Calculated properties

Ga7Au4Y3 (C2/m, No. 12) | r2SCAN | width of the hyperbolic frequency range: 0.00 eV | average imaginary part of the interband relative permittivity (800–2500 nm): 52